ωB97X-D3(BJ) run on gaseous Te(SH)⁺, triplet, cation of: (sulfanyl)tellurium (remark: a ground state's spin is unsure) finished: Te–S interatomic distance = 2.290 Å